{"compound": "Ti2ReMoS8", "space_group": "P3m1", "method": "GGA-PBE", "remark": "doubtful: it includes the strain energy of another functional's geometry", "enthalpy of formation [eV atom⁻¹]": -0.88}